DFT results

| crystal | space group | case | method | remark | substitution energy E_sub [eV] |
|---|---|---|---|---|---|
| Ba₂LaRuO₆ | #2 | Ir dopant on a Ru site, 1 out of 4 | DFT-HSE06 | not the ground state; doubtful: it includes the strain energy of another functional's geometry | 1.24 |
| AlB2-type NbB2 | P6/mmm | Mg substituting for Nb, 1 in 8 | OFR2 | doubtful: it includes the strain energy of another functional's geometry | 1.02 |
| C15 TaV₂ | #227 | Nb dopant on a Ta site, 1 out of 8 | optB88-vdW | doubtful: it includes the strain energy of another functional's geometry | 0.16 |
| stibnite Sb2S3 | Pnma | Se substituting for S (2-fold site), 1 in 24 | r²SCAN+D3(BJ) | - | 0.19 |
| YRh₂Sn | #123 | Pb dopant on a Sn site, 1 out of 8 | DFT-HSE06 | - | 0.78 |
| Sc4ZnC2Bi | P-6m2 | W substituting for Sc (site 2 of 2), 1 in 16 | PET-MAD-S 1.6 (machine-learned potential) | - | 0.50 |
| Pb₃SnSe₄ | #31 | Ge dopant on a Pb site (site 1 of 2), 1 out of 12 | PET-OMat-S (machine-learned potential) | - | 0.80 |
| Hf2Se3Te | P3m1 | As substituting for Te (site 1 of 2), 1 in 8 | SG4 | doubtful: it includes the strain energy of another functional's geometry | 0.92 |
| scandium orthoaluminate perovskite | - | Ni dopant on an Al site, 1 out of 8 | DFT-PBEsol | - | 6.24 |
| A15 V₃Au | - | In dopant on an Au site, 1 out of 8 | MS-PBEl | doubtful: it includes the strain energy of another functional's geometry | 0.84 |
| Ta₂TiSi₂C₅ | #156 | Ge dopant on a C site (next to 4 Si), 1 out of 15 | TM | doubtful: it includes the strain energy of another functional's geometry | 1.15 |
| TaWSSe₃ | #8 | Sb dopant on a Se site (site 1 of 6), 1 out of 12 | SevenNet-l3i5 (machine-learned potential) | doubtful: it includes the strain energy of another functional's geometry | 1.21 |
| AuO | #88 | N dopant on an O site, 1 out of 16 | DFT-r2SCAN | - | 2.42 |
| Sr₃Pt₇Au₂ | #12 | Cd dopant on an Au site, 1 out of 6 | DFT-HSE06 | - | -0.28 |
| Ga₂PAs | #1 | Ge dopant on a Ga site (site 3 of 4), biaxial ε∥ = +2% in (010) ({110} in cubic indices), 1/16 substitution | DFT-PBEsol | doubtful | 1.37 |
| germanium(IV) sulfide | #122 | Si dopant on a S site, 1 out of 20 | DFT-PBEsol | - | 2.04 |
| Ti3NbMn4 | Pmmm | V substituting for Ti (14-fold site), 1 in 12 | DFT-HSE06 | - | -0.42 |
| Hf₂ZrC₂N | #156 | Nb dopant on a Hf site (next to 3 C and 3 N), 1 out of 8 | DFT (LDA) | doubtful: it includes the strain energy of another functional's geometry | 1.22 |
| CdZnTe₂ | #5 | Al dopant on a Cd site (site 2 of 3), 1 out of 9 | PET-MAD-S 1.6 (machine-learned potential) | - | 0.22 |
| MgTaRuIr | #216 | Li dopant on a Mg site, 1 out of 8 | rev-vdW-DF2 | doubtful: it includes the strain energy of another functional's geometry | 0.37 |
| 4H-SiC | P63mc | Ni substituting for Si (site 2 of 2), 1 in 16 | SevenNet-0 (machine-learned potential) | - | 3.26 |
| Au₂CuSn | #160 | Pd dopant on an Au site (10-fold site), 1 out of 16 | DFT-PBEsol | - | -0.49 |
| AgAlSnSe₄ | #74 | P dopant on a Se site (next to 1 Ag, 2 Al and 1 Sn), 1 out of 16 | DFT-r2SCAN | - | 1.76 |
| MgLaNi₂P₂ | #164 | Li dopant on a Mg site, 1 out of 4 | optPBE-vdW | doubtful: it includes the strain energy of another functional's geometry | -0.13 |